Simulation summary

Task: estimate the GGA-PBEsol result for the (10-10) YAuIn surface (P-62m) (thickness t = 19.8 Å).
Answer: density of states N(E) averaged over approximately EF ± 0.2 eV 0.583 states/eV per atom